DFT results

## C5Ta4Zr (space group I4/mmm)
PET-OMAD-S (machine-learned potential) results
lowest optical-branch frequency at the BZ center (negative for an imaginary mode): 82.53 cm^-1

## In2LaYZn2 (space group P-3m1)
GGA-PBEsol results
lowest optical-branch frequency at the BZ center (negative for an imaginary mode): -66.42 cm^-1

## Ni2PtRh (space group I-4m2)
MACE-MPA-0 (machine-learned potential) results
lowest optical-branch frequency at the BZ center (negative for an imaginary mode): 141.4 cm^-1

## Hf3Rh2Ta (space group P4/mmm)
PET-MAD-S 1.6 (machine-learned potential) results
lowest optical-branch frequency at the BZ center (negative for an imaginary mode): 61.16 cm^-1

## Ba4ClSbTe2 (space group I4/mmm)
GGA-PBEsol results
lowest optical-branch frequency at the BZ center (negative for an imaginary mode): 32.37 cm^-1

## Lu2MoO6 (space group I-42m)
GGA-PBEsol results
lowest optical-branch frequency at the BZ center (negative for an imaginary mode): 71.59 cm^-1
ε∞ (isotropic average): 4.346
zero-frequency electronic refractive index (directional average): 2.085
ne − no: -0.032

## AuInTe2 (space group I-42m)
MACE-MPA-0+D3(BJ) (machine-learned potential) results
lowest optical-branch frequency at the BZ center (negative for an imaginary mode): 37.42 cm^-1

## Fe6NiPt5 (space group Immm)
GGA-PBEsol results
lowest optical-branch frequency at the BZ center (negative for an imaginary mode): 94.20 cm^-1

## IrRhTi4 (space group P4/mmm)
GGA-PBEsol results
lowest optical-branch frequency at the BZ center (negative for an imaginary mode): 102.0 cm^-1

## Pd3V2 (space group I4/mmm)
MEAM (force field) results
lowest optical-branch frequency at the BZ center (negative for an imaginary mode): 100.9 cm^-1

## AgLa5Zn4 (space group P4/mmm)
GGA-PBEsol results
lowest optical-branch frequency at the BZ center (negative for an imaginary mode): 38.37 cm^-1

## GeNiPt5Si2 (space group I-4m2)
PET-OMat-S (machine-learned potential) results
lowest optical-branch frequency at the BZ center (negative for an imaginary mode): 55.81 cm^-1

## ScTi2Zn6 (space group P6/mmm)
PET-MAD-S 1.6 (machine-learned potential) results
lowest optical-branch frequency at the BZ center (negative for an imaginary mode): 88.81 cm^-1

## Hg3STe2 (space group Imm2)
PET-MAD-S 1.6 (machine-learned potential) results
lowest optical-branch frequency at the BZ center (negative for an imaginary mode): 19.03 cm^-1

## Pd5Se2 (space group C2/c)
MACE-MPA-0 (machine-learned potential) results
lowest optical-branch frequency at the BZ center (negative for an imaginary mode): 33.22 cm^-1

## MnMo2V6 (space group C2/m)
GGA-PBEsol results
lowest optical-branch frequency at the BZ center (negative for an imaginary mode): 146.2 cm^-1

## Y4ScSb5 (space group I4/m)
SevenNet-l3i5 (machine-learned potential) results
lowest optical-branch frequency at the BZ center (negative for an imaginary mode): 47.35 cm^-1

## MnO6PbTe (space group P312)
GGA-PBEsol results
remark: not the ground state
lowest optical-branch frequency at the BZ center (negative for an imaginary mode): 81.60 cm^-1

## Cl2Cs2F2Pb (space group I4/mmm)
GGA-PBEsol results
lowest optical-branch frequency at the BZ center (negative for an imaginary mode): 36.33 cm^-1

## SSe2Y2 (space group Immm)
PET-OMat-S (machine-learned potential) results
lowest optical-branch frequency at the BZ center (negative for an imaginary mode): 84.20 cm^-1

## Hf2IrSi2 (space group Immm)
GGA-PBEsol results
lowest optical-branch frequency at the BZ center (negative for an imaginary mode): 116.8 cm^-1

## Pt2ScSrZn (space group I-4m2)
PET-MAD-S 1.6 (machine-learned potential) results
lowest optical-branch frequency at the BZ center (negative for an imaginary mode): 84.42 cm^-1

## IrNbTiV (space group F-43m)
GGA-PBEsol results
lowest optical-branch frequency at the BZ center (negative for an imaginary mode): 183.2 cm^-1

## IrKSe2 (space group R-3m)
PET-OMAD-S (machine-learned potential) results
lowest optical-branch frequency at the BZ center (negative for an imaginary mode): 100.5 cm^-1

## MoS2Se2W (space group Pmc21)
PET-OMat-S+D3(BJ) (machine-learned potential) results
lowest optical-branch frequency at the BZ center (negative for an imaginary mode): 23.84 cm^-1

## Pb5Sn2S7 (space group P-1)
PET-OMat-S (machine-learned potential) results
lowest optical-branch frequency at the BZ center (negative for an imaginary mode): -78.22 cm^-1

## CaPb4S5 (space group Immm)
PET-OMat-S (machine-learned potential) results
lowest optical-branch frequency at the BZ center (negative for an imaginary mode): 38.77 cm^-1

## Bi2LaY (space group R-3m)
GGA-PBEsol results
lowest optical-branch frequency at the BZ center (negative for an imaginary mode): 84.68 cm^-1

## Cu3Pd2Y2 (space group C2/m)
PET-MAD-S 1.6 (machine-learned potential) results
lowest optical-branch frequency at the BZ center (negative for an imaginary mode): 68.34 cm^-1

## Fe2Co3Pd3 (space group P3m1)
EAM (force field) results
lowest optical-branch frequency at the BZ center (negative for an imaginary mode): 38.81 cm^-1

## CHf2N4Ti3 (space group I4mm)
GGA-PBEsol results
lowest optical-branch frequency at the BZ center (negative for an imaginary mode): 111.8 cm^-1

## Au2Ni (space group C2/m)
GGA-PBEsol results
lowest optical-branch frequency at the BZ center (negative for an imaginary mode): 68.89 cm^-1